DFT results

crystal	space group	functional	result
BaSr2LaSe4	P2/m, monoclinic	r2SCAN+rVV10	mean Bader charge (Ba) 1.34 e; mean Bader charge (Sr) 1.46 e; mean Bader charge (La) 1.70 e; mean Bader charge (Se) -1.49 e
LaRh6Si4	P-6m2, hexagonal	r2SCAN	mean Bader basin volume (La) 18.9 Å³; mean Bader basin volume (Rh) 16.5 Å³; mean Bader basin volume (Si) 11.1 Å³